Calculated properties

Rb2BePo2 [Ibam] by r2SCAN+rVV10 shifted to the HSE06 gap => theoretical blueshift of the absorption onset from the bandgap 0.15 eV, threshold energy for direct absorption of 10 per micrometer 3.18 eV, optical absorption coefficient for vertical transitions at a wavelength of 589 nm 0.00 per μm, ideal solar cell efficiency η (thickness L = 0.5 μm, direct absorption) 12.5 %
rubidium lithium lanthanum telluride (RbLiLa$_{2}$Te$_{4}$) [Cmcm] by r2SCAN+rVV10 => principal component of the electric field gradient at the rubidium site 1.46 ×10²¹ V/m², asymmetry parameter η of the Rb EFG tensor 0.02, Rb quadrupolar coupling constant C$_{Q}$ (absolute value) 4.70 MHz, highest NQR transition frequency for Rb 2.35 MHz, principal component of the electric field gradient at the lithium site -0.05 ×10²¹ V/m², asymmetry parameter η of the Li EFG tensor 0.33
Eu(HF$_{2}$)$_{2}$ [Fddd] by r²SCAN => 2p-projected electron count per F site in the occupied bands 5.0, VBM-referenced center of mass of the occupied F 2p partial DOS -8.08 eV
YPtCuSi2 [I-4m2] by r²SCAN => smallest silicon–silicon separation d$_{min}$ 2.34 angstrom, closest Cu–Si contact distance 2.42 angstrom, closest Pt–Si contact distance 2.42 angstrom, closest Y–Si contact distance 3.09 angstrom
(NH4)2PO2NH2S [P-1] by r2SCAN+rVV10 => average electron effective mass 0.47 m_e
LaPdPt4 [F-43m] by r²SCAN => 5d-projected electron count per La site in the occupied bands 2.1, centre of gravity of the occupied La 5d states with respect to the Fermi energy -3.18 eV, 4f-projected electron count per La site in the occupied bands 0.2, centre of gravity of the occupied La 4f states with respect to the Fermi energy -2.24 eV, 4d-projected electron count per Pd site in the occupied bands 9.5, centre of gravity of the occupied Pd 4d states with respect to the Fermi energy -1.55 eV
intermetallic Ta$_{2}$PdPt$_{6}$ [C2/m] by r²SCAN => Ta 5d PDOS at E$_{F}$ (states/eV/Ta atom) 0.54, Pd 4d PDOS at E$_{F}$ (states/eV/Pd atom) 0.33, Pt 5d PDOS at E$_{F}$ (states/eV/Pt atom) 0.36
intermetallic Pu$_{3}$Al [Pm-3m] by r²SCAN => net magnetic moment μ 4.39 μB per atom